Calculated properties

According to r2SCAN+D3(BJ), GeH<sub>3</sub>Cl [Cmc2<sub>1</sub>] (at 1 GPa) has a mean atomic volume of 14 Å³ per atom. According to PBEsol, Ta2MoPt [P4/mmm] has a formation enthalpy of -0.4 eV per atom. At the PBEsol level, the Sc-Rh-Co compound Sc<sub>3</sub>RhCo<sub>2</sub> [I4/mmm] (I4/mmm order with 56% unlike pairs) shows a net magnetic moment μ of 0.0 μB per atom. At the HISS+SOC level, Fe2P-type Pt<sub>2</sub>Ge shows a calculated energy gap of 0.0 eV.